Simulation summary

(11-20)-oriented NiGe surface (R-3m, No. 166), 5.6 Å film; DFT (PBEsol); DOS within ~0.2 eV of E_F 0.608 states/eV per atom
(111)-oriented Nb surface (Im-3m, No. 229), 10.5 Å film; DFT (PBEsol); DOS within ~0.2 eV of E_F 1.292 states/eV per atom
MoReS3Se (Pm); rSCAN; DOS within ~0.2 eV of E_F 0.441 states/eV per atom
NiTe2, (10-10)-cut slab, about 10 Å thick, with Cl for the outermost Te; DFT (PBE); DOS within ~0.2 eV of E_F 0.529 states/eV per atom
(111)-oriented δ-TiH2 surface (Fm-3m, No. 225), 15.3 Å film; DFT (LDA); DOS within ~0.2 eV of E_F 0.711 states/eV per atom
HfZrTaSe6 (Cm, No. 8), nanosheet, 2 layers; PBE+D3(BJ); DOS within ~0.2 eV of E_F 0.323 states/eV per atom
(10-10)-oriented hcp Y surface, 9.3 Å film; DFT (LDA); DOS within ~0.2 eV of E_F 1.925 states/eV per atom
HfMoN2 (P-6m2), (11-20) surface, 8.9 Å film; DFT (PBEsol); DOS within ~0.2 eV of E_F 0.617 states/eV per atom
(001)-oriented Cr surface (Im-3m, No. 229), 8.5 Å film; rev-vdW-DF2 (remark: doubtful); DOS within ~0.2 eV of E_F 1.339 states/eV per atom
HfTiN2 (P4/mmm, No. 123); DFT (PBEsol); DOS within ~0.2 eV of E_F 0.381 states/eV per atom; avg. Fermi velocity v_F 7.807 10⁵ m/s
(111)-oriented vacancy-ordered double perovskite Rb2WCl6 surface (Fm-3m, No. 225), 17.0 Å film; DFT (PBE); DOS within ~0.2 eV of E_F 1.216 states/eV per atom
Pt2SSe2Te (P3m1); DFT (LDA); DOS within ~0.2 eV of E_F 0.320 states/eV per atom
(001)-oriented orthorhombic IrSi surface, 6.3 Å film; DFT (PBE); DOS within ~0.2 eV of E_F 0.448 states/eV per atom
CoNiGeSi (Pmn21, No. 31); DFT (r2SCAN); DOS within ~0.2 eV of E_F 0.315 states/eV per atom
(001)-oriented MoCo2B4 surface (Immm, No. 71), 12.4 Å film; DFT (r2SCAN); DOS within ~0.2 eV of E_F 0.354 states/eV per atom
NbWO4 (Cmmm), (100) surface, 7.0 Å film; DFT (PBE); DOS within ~0.2 eV of E_F 0.803 states/eV per atom
TaSiC2 (P3m1, No. 156); DFT (PBEsol); DOS within ~0.2 eV of E_F 0.491 states/eV per atom; avg. Fermi velocity v_F 3.302 10⁵ m/s
Si3C2Ge (I-4m2), (100) surface, 6.5 Å film; DFT (PBE); DOS within ~0.2 eV of E_F 0.201 states/eV per atom
L10 NiFe (P4/mmm), (110) surface, 3.5 Å film; DFT (PBEsol); DOS within ~0.2 eV of E_F 1.032 states/eV per atom; spin polarisation near the Fermi level -63.15 %; max. atomic spin moment m_s 2.858 μB
L10 AuAg; PW91; DOS within ~0.2 eV of E_F 0.245 states/eV per atom; avg. Fermi velocity v_F 11.59 10⁵ m/s
(110)-oriented PtNiGeSi surface (Pmm2, No. 25), 9.5 Å film; WC; DOS within ~0.2 eV of E_F 0.234 states/eV per atom
(10-10)-oriented AlCu surface (R-3m, No. 166), 4.0 Å film; DFT (PBEsol); DOS within ~0.2 eV of E_F 0.476 states/eV per atom
BaMn2P2 (I4/mmm), (101) surface, 7.2 Å film; DFT (PBEsol); DOS within ~0.2 eV of E_F 0.786 states/eV per atom; spin polarisation near the Fermi level -51.77 %; max. atomic spin moment m_s 2.551 μB
Ti2GeSi3 (C2); WC; DOS within ~0.2 eV of E_F 0.363 states/eV per atom
AgCuPdSn (Pmn21, No. 31); MS2; DOS within ~0.2 eV of E_F 0.357 states/eV per atom
(10-10)-oriented Cu2Al3 surface (P-3m1, No. 164), 7.2 Å film; DFT (PBE) (remark: doubtful: the k-mesh, or the interpolation on it, may be too coarse); DOS within ~0.2 eV of E_F 0.407 states/eV per atom
Mg (R-3m), (10-11) surface, 11.0 Å film; DFT (LDA); DOS within ~0.2 eV of E_F 0.411 states/eV per atom
(11-20)-oriented PdTeSe surface (P3m1, No. 156), 7.9 Å film; DFT (LDA); DOS within ~0.2 eV of E_F 0.499 states/eV per atom
C54 TiSi2 (Fddd, No. 70); DFT (r2SCAN); DOS within ~0.2 eV of E_F 0.349 states/eV per atom
(101)-oriented SrCo2As2 surface (I4/mmm, No. 139), 7.4 Å film; DFT (r2SCAN); DOS within ~0.2 eV of E_F 0.517 states/eV per atom
Fe3C, (100)-cut slab, about 8 Å thick, with Os for the outermost Fe; revPBE; DOS within ~0.2 eV of E_F 0.944 states/eV per atom; spin polarisation near the Fermi level -21.11 %; max. atomic spin moment m_s 2.778 μB
(010)-oriented marcasite FeTe2 surface (Pnnm, No. 58), 12.3 Å film; PW91 (remark: doubtful); DOS within ~0.2 eV of E_F 0.653 states/eV per atom